First-principles data

According to DD-PBE0 on HSE06 geometries, the fluorine-boron pair (Fᵢ–B_Ga) in wurtzite gallium(III) nitride (space group P6₃mc, No. 186) (charge 0, spin 1/2, about Cs symmetry, nucleus: Ga with 4 N at 1.90 to 1.94 Å, 1.9 Å from the atom with the most spin, mean of 2 alike) (remark: the isotropic part lacks core polarization) has an A_iso(⁶⁹Ga) of -54.8 MHz and an axial hyperfine coupling constant b of ⁶⁹Ga (with A∥ = a + 2b) of 0.91 MHz. According to DD-PBE0 on HSE06 geometries, Ca on Ga's site next to a vacancy of Ga in β-Ga2O3 (space group C2/m) (charge -1, spin 1/2, on the Ga site with 4 O at a mean 1.84 Å and the Ga site with 6 O at a mean 2.00 Å, about C1 symmetry, nucleus: Ga with 4 O at 1.83 to 1.85 Å, 3.96 Å from the atom with the most spin) (remark: the isotropic part lacks core polarization) has an A_iso(⁶⁹Ga) of 4.40 MHz and an axial hyperfine coupling constant b of ⁶⁹Ga (with A∥ = a + 2b) of 0.95 MHz.